DFT results

When Ba2ScTaO6 (P4/mmm, tetragonal) is calculated with r2SCAN meta-GGA (remark: doubtful: it includes the strain energy of another functional's geometry), the formation energy from the elements is -3.44 eV atom⁻¹.

When Cr3C (Pnma) is calculated with LAK (remark: doubtful: it includes the strain energy of another functional's geometry), the formation energy from the elements is 0.41 eV atom⁻¹.

In the lab, PbSe (Fm-3m) shows a formation enthalpy of -102.9 kJ/mol (298 K). We ran DFT (PBEsol) on rock-salt PbSe (Fm-3m) and found that its formation energy from the elements is -0.54 eV atom⁻¹.

When Ge2ZrSiO6 (P4/mmm, tetragonal) is calculated with DFT (PBE), the formation energy from the elements is -1.84 eV atom⁻¹.

We ran r2SCAN meta-GGA on TiNb4C2N3 (R-3m, rhombohedral) (remark: doubtful: it includes the strain energy of another functional's geometry) and found that its formation energy from the elements is -1.07 eV atom⁻¹.

When W3Ni2 (I4/mmm) is calculated with WC (remark: doubtful: it includes the strain energy of another functional's geometry), the formation energy from the elements is 0.00 eV atom⁻¹.

Experimentally, CuO (tenorite, C2/c) has a formation enthalpy of -0.8152 eV/atom (298 K). When CuO (P42/mmc, tetragonal) is calculated with r2SCAN meta-GGA (remark: doubtful: it includes the strain energy of another functional's geometry), the formation energy from the elements is -0.66 eV atom⁻¹.

When CdGeSi2O7 (C2, monoclinic) is calculated with DFT (PBEsol), the formation energy from the elements is -2.22 eV atom⁻¹.

Experimentally, YAl2 (Fd-3m) has a formation enthalpy of -151 kJ/mol (298 K). When cubic Laves phase YAl2 is calculated with r2SCAN meta-GGA, the formation energy from the elements is -0.60 eV atom⁻¹.

When MoReS2Te2 (Pm, monoclinic) is calculated with r2SCAN+rVV10 (remark: doubtful: it includes the strain energy of another functional's geometry), the formation energy from the elements is -0.41 eV atom⁻¹.

As measured, CaF2 (fluorite, Fm-3m) has a formation enthalpy of -1219.6 kJ/mol, or -4.2134 eV/atom (298.15 K). We ran r2SCAN meta-GGA on CaF2 (P4/mmm, tetragonal) and found that its formation energy from the elements is -4.01 eV atom⁻¹.

When BaGe4 (I4/mmm, tetragonal) is calculated with PET-OMat-S (machine-learned potential), the formation energy from the elements is -0.26 eV atom⁻¹.

When GeSi4C5 (I-4m2, tetragonal) is calculated with DFT-LDA, the formation energy from the elements is -0.12 eV atom⁻¹.

When PtCo2NiB4 (Pm, monoclinic) is calculated with DFT-LDA (remark: doubtful: it includes the strain energy of another functional's geometry), the formation energy from the elements is -0.27 eV atom⁻¹.

When YNbO4 (Pmn21, orthorhombic) is calculated with PBE+rVV10L (remark: doubtful: it includes the strain energy of another functional's geometry), the formation energy from the elements is -2.97 eV atom⁻¹.

We ran DFT (PBE) on Fe2PtPd (Pmmm, orthorhombic) and found that its formation energy from the elements is -0.15 eV atom⁻¹.